{"formula": "film of LaCu₂(0001) on Sr₄P₂O(101)", "xc": "r²SCAN+rVV10", "remark": "this method failed a lab check: work of separation", "ideal work of separation [J m⁻²]": 1.36}
{"formula": "MoPt2-type Pt₂V (110) surface", "sg": "Immm", "xc": "r²SCAN", "surface energy σ [J m⁻²]": 2.06}
{"formula": "film of Sn(100) on ZnSnAs₂(101), lattice match 2", "xc": "r²SCAN+rVV10", "remark": "this method failed a lab check: work of separation", "ideal work of separation [J m⁻²]": 0.685}
{"formula": "P-6m2 NbN(10-10) on Pm-3m RuAl(100), fit 2", "xc": "r²SCAN+rVV10", "ideal work of separation [J m⁻²]": 4.78, "shortest interatomic distance across the interface [Å]": 2.15, "contact potential across the interface [eV]": 1.18}
{"formula": "film of RuAl(100) on cubic TaN(100), lattice match 2", "xc": "r²SCAN+rVV10", "ideal work of separation [J m⁻²]": 5.82, "shortest interatomic distance across the interface [Å]": 2.12, "contact potential across the interface [eV]": 1.11}
{"formula": "film of InGaSb₂(100) [zincblende (110)] on La₂TiO₅(001)", "xc": "r²SCAN+rVV10", "ideal work of separation [J m⁻²]": 0.748, "shortest interatomic distance across the interface [Å]": 1.88, "interfacial dipole shift [eV]": 1.49}
{"formula": "film of BeSe(110) on rhombohedral LaAlO₃(112̄0)", "xc": "r²SCAN+rVV10", "ideal work of separation [J m⁻²]": 1.78, "shortest interatomic distance across the interface [Å]": 1.56, "interfacial dipole shift [eV]": 2.24}
{"formula": "CaO₂ (001) surface", "sg": "I4/mmm", "xc": "r²SCAN", "VBM depth below vacuum [eV]": 5.63}
{"formula": "film of Ag₃PO₄(100) on SrTiO₃(100)", "xc": "r²SCAN+rVV10", "ideal work of separation [J m⁻²]": 1.28, "shortest interatomic distance across the interface [Å]": 2.00, "interfacial dipole shift [eV]": 0.289}
{"formula": "film of LiI(100) on Cu₂CdGeSe₄(001)", "xc": "r²SCAN+rVV10", "ideal work of separation [J m⁻²]": 0.396, "shortest interatomic distance across the interface [Å]": 2.77, "interfacial dipole shift [eV]": -0.369}
{"formula": "film of KCl(100) on InTaO₄(010)", "xc": "r²SCAN+rVV10", "ideal work of separation [J m⁻²]": 0.486, "shortest interatomic distance across the interface [Å]": 2.59, "interfacial dipole shift [eV]": -1.52}
{"formula": "BiClTe on Bi2Te3", "xc": "r²SCAN+rVV10 with HSE06 band edges", "conduction band lineup (BiClTe measured from Bi₂Te₃) [eV]": 0.573}
{"formula": "film of PtCoO₂(0001) on Pt₂Ge(112̄1)", "xc": "r²SCAN+rVV10", "ideal work of separation [J m⁻²]": 4.50, "shortest interatomic distance across the interface [Å]": 2.43, "contact potential across the interface [eV]": -0.181}
{"formula": "film of Ta₂AlC(0001) on NiSi(001)", "xc": "r²SCAN+rVV10", "ideal work of separation [J m⁻²]": 4.38, "shortest interatomic distance across the interface [Å]": 2.51, "contact potential across the interface [eV]": 0.480}
{"formula": "LaCuO₂(011̄2)/CdSnP₂(100) junction", "xc": "r²SCAN+rVV10 with HSE06 band edges", "valence band lineup (LaCuO₂ measured from CdSnP₂) [eV]": -0.896, "conduction band lineup (LaCuO₂ measured from CdSnP₂) [eV]": 1.72}
{"formula": "film of PtCoO₂(011̄2) on cubic ZrO₂(111)", "xc": "r²SCAN+rVV10", "shortest interatomic distance across the interface [Å]": 1.87, "interfacial dipole shift [eV]": 0.149}
{"formula": "Rh(110) contact to rhombohedral LaAlO₃(101̄4)", "xc": "r²SCAN+rVV10 with HSE06 band edges", "remark": "this method failed a lab check: a barrier's change between two metals on one substrate", "electron injection barrier [eV]": 1.75, "hole injection barrier [eV]": 3.50}
{"formula": "TaAs₂(100) contact to InAs(110)", "xc": "r²SCAN+rVV10 with HSE06 band edges", "remark": "this method failed a lab check: a barrier's change between two metals on one substrate", "electron injection barrier [eV]": -0.302, "hole injection barrier [eV]": 0.593}
{"formula": "PbI₂/MoS₂ bilayer", "xc": "r²SCAN+rVV10 with HSE06 band edges", "conduction band lineup (PbI₂ measured from MoS₂) [eV]": -0.0910}
{"formula": "film of Rh₂P(111) on YF₃(101)", "xc": "r²SCAN+rVV10", "remark": "this method failed a lab check: work of separation", "ideal work of separation [J m⁻²]": 0.483}
{"formula": "film of TaAs(103) on CaS(100), lattice match 2", "xc": "r²SCAN+rVV10", "remark": "this method failed a lab check: work of separation", "ideal work of separation [J m⁻²]": 0.487}
{"formula": "film of Bi₂GeO₅(100) on Lu₂WO₆(100)", "xc": "r²SCAN+rVV10", "ideal work of separation [J m⁻²]": 1.44, "shortest interatomic distance across the interface [Å]": 2.11, "interfacial dipole shift [eV]": 0.386}
{"formula": "P-3m1 HfTe2(0001) on Pnma Ru4Si3(001)", "xc": "r²SCAN+rVV10", "ideal work of separation [J m⁻²]": 0.830, "shortest interatomic distance across the interface [Å]": 2.72, "contact potential across the interface [eV]": 0.235}
{"formula": "film of MoSi₂(101) on Bi₂Se₃(0001)", "xc": "r²SCAN+rVV10", "remark": "this method failed a lab check: work of separation", "ideal work of separation [J m⁻²]": 0.732}
{"formula": "film of SmSI(0001) on Ge(111)", "xc": "r²SCAN+rVV10", "ideal work of separation [J m⁻²]": 0.236, "shortest interatomic distance across the interface [Å]": 3.56, "interfacial dipole shift [eV]": -0.438}
{"formula": "film of Al(100) on NbIr(101), lattice match 3", "xc": "r²SCAN+rVV10", "ideal work of separation [J m⁻²]": 3.88, "shortest interatomic distance across the interface [Å]": 2.46, "contact potential across the interface [eV]": 0.0472}
{"formula": "SrGa₄(103) contact to BaMg₂As₂(101̄1)", "xc": "r²SCAN+rVV10 with HSE06 band edges", "remark": "this method failed a lab check: a barrier's change between two metals on one substrate", "electron injection barrier [eV]": 0.441, "hole injection barrier [eV]": 1.13}
{"formula": "film of PdSb₂(100) on ThSe(100)", "xc": "r²SCAN+rVV10", "ideal work of separation [J m⁻²]": 1.29, "shortest interatomic distance across the interface [Å]": 2.93, "contact potential across the interface [eV]": 1.87}
{"formula": "film of IrO₂(101) on monoclinic Al₂O₃(100)", "xc": "r²SCAN+rVV10", "remark": "this method failed a lab check: work of separation", "ideal work of separation [J m⁻²]": 1.34}
{"formula": "Sb(0001)–tetragonal zirconia-structured HfO₂(001) interface", "xc": "r²SCAN+rVV10", "interfacial separation [Å]": 2.67}
{"formula": "Fm-3m Au(111) on Pm-3m LaAlO3(110)", "xc": "r²SCAN+rVV10", "remark": "this method failed a lab check: work of separation", "ideal work of separation [J m⁻²]": 0.837}
{"formula": "MnAs(101̄0) contact to LaOS(110)", "xc": "r²SCAN+rVV10 with HSE06 band edges", "remark": "this method failed a lab check: a barrier's change between two metals on one substrate", "electron injection barrier [eV]": 1.76, "hole injection barrier [eV]": 0.751}